DFT results

Within rev-vdW-DF2, OH adsorbed on bare Co(0001) (coverage 1.19 per nm², intact) is found to have a length of the shortest adsorbate-to-surface O-Co bond of 1.99 angstrom.